First-principles data

crystal  space group  case  method  remark  result
monoclinic ScNbNi2  Pm, monoclinic  under uniaxial strain of -1.2% in the [100] direction  GGA-PBEsol  -  mean atomic volume 14.7 Å^3/atom
tetragonal TlAg2AsO4  I-42m, tetragonal  at the lattice parameters of KAg2AsO4  GGA-PBE  -  calculated VBM–CBM gap 1.48 eV
tetragonal perovskite KNbO3  -  under uniaxial strain of -0.75% in the [110] direction  GGA-PBEsol  -  calculated minimum direct energy gap 2.414 eV
monoclinic Ga4PAsSb2  Pm, monoclinic  -  PBEsol+D3(BJ)  doubtful: it includes the strain energy of another functional's geometry  ΔEf -0.14 eV atom⁻¹